formula & space group & case & functional & remark & result \\
\hline
niobium titanium molybdenum carbide Nb₂TiMoC₄ & I4̄m2, #119 & (100)-oriented surface, slab thickness = 11.0 Å & GGA-PBEsol & - & electron work function 3.86 eV \\
rubidium potassium cobalt hydride Rb₂KCoH₆ & Fm3̄m, #225 & - & HSE06 & - & calculated E_gap 4.38 eV \\
scandium zinc tin nitride Sc₂ZnSnN₄ & Pm, #6 & neutral tin-site vacancy (V_Sn), vs. pure elements, 32 atoms/cell & r²SCAN & doubtful & E_f 6.96 eV \\
W₃MoRu₁₂ intermetallic & Pmm2, #25 & neutral interstitial boron (Bᵢ), vs. pure elements, 32 atoms/cell & HSE06 & doubtful: it includes the strain energy of another functional's geometry & E_f -0.87 eV \\
Sc4RhPdGa2 & R-3m & neutral Rh vacancy, 32-atom cell & r²SCAN & doubtful: the cell's symmetry or starting geometry may have kept it from a lower structure & avg. 1NN radial relaxation around the defect (+ outward, − inward) -0.014 Å; maximum host-atom displacement 0.034 Å \\
FrBrCl₃ & P1, #1 & iodine substituting for chlorine (I_Cl) (site 5 of 6), on 1 of 18 sublattice sites & HSE06 & - & substitutional energy 0.39 eV \\
HfS2 & R-3m & sheet, 3 layers & r²SCAN+rVV10 & - & electron affinity 5.24 eV \\
Au4GeBi2 & P21/m & neutral Bi vacancy (next to 6 Au and 1 Ge), 28-atom cell & GGA-PBEsol & - & DOS within ~0.4 eV of EF 0.406 states/eV per atom \\
scandium sulfide ScS & P6₃/mmc, #194 & (112̄0)-oriented surface, slab thickness = 5.4 Å & LDA & - & electron work function 3.23 eV \\
W₃RuIr₂ intermetallic & P4/mmm, #123 & - & r²SCAN & - & DOS within ~0.2 eV of EF 0.595 states/eV per atom \\
inverse trirutile V₂WO₆ & - & - & PBEsol+DMFT & - & long-time d-shell moment in the paramagnet (maximum over sites) 1.908 μB; largest instantaneous d-shell magnetic moment 2.152 μB \\
indium gallium aluminum nitride InGaAl₂N₄ & I4̄2m, #121 & neutral gallium-site vacancy (V_Ga), vs. pure elements, 32 atoms/cell & r²SCAN & - & E_f 7.29 eV \\
ZrNiBi & F-43m & (110) surface, 8.8 Å film & r²SCAN & - & electron work function 4.10 eV \\
Fe₅Ir intermetallic & Cmmm, #65 & (010)-oriented surface, slab thickness = 13.0 Å & SevenNet-l3i5 (machine-learned potential) & - & surface energy σ 3.60 J/m2 \\
Ru3Co & P-6m2 & neutral C interstitial, 36-atom cell & r²SCAN & doubtful & net magnetic moment of the simulation cell (spin only) 13.42 μB \\
Hg₂Ag₄Ge₂PS₇ & Cm, #8 & distant pair & PET-OMAD-S (machine-learned potential) & - & pair association energy (negative favors association) 0.052 eV \\
Pd₃Sn intermetallic & I4/mmm, #139 & - & r²SCAN & - & DOS within ~0.2 eV of EF 0.326 states/eV per atom; average Fermi velocity 8.501 10⁵ m/s \\
zirconium cobalt silicide ZrCo₆Si₆ & P6/mmm, #191 & - & GGA-PBEsol & - & volume per atom 11.7 Å^3/atom \\
FeBi2 & I4/mcm & (101) surface, 4.4 Å film & GGA-PBEsol & - & mean NN distance 2.563 Å; height difference between the highest and lowest nuclei in the film 2.878 Å; minimum distance between any two atoms 2.226 Å \\
titanium germanide Ti₅Ge & Cmmm, #65 & (010)-oriented surface, slab thickness = 19.1 Å & r²SCAN+SOC & - & calculated E_gap 0.00 eV \\
Pb₂GeBr₆ & P3̄1m, #162 & 2D sheet, N = 4 layers & HSE03 & - & calculated minimum vertical band gap 2.843 eV; directional harmonic mean hole mass ⟨1/mh*⟩⁻¹ 1.665 m₀ \\
SnZn₂Mg₂SiO₈ & C2/m, #12 & - & rigid-ion Morse (force field) & - & volume per atom 10.7 Å^3/atom \\
FeInB₂O₆ & R3̄, #148 & magnesium substituting for indium (Mg_In), on 1 of 7 sublattice sites & HSE06 & not the ground state & net magnetic moment of the simulation cell (spin only) 34 μB; highest spin magnetic moment among all atomic sites 4.234 μB \\
In₄HgAs₄Se(112̄0) surface & R3m, #160 & slab thickness = 4.3 Å & HSE06 & doubtful: it includes the strain energy of another functional's geometry & surface energy σ 0.33 J/m2 \\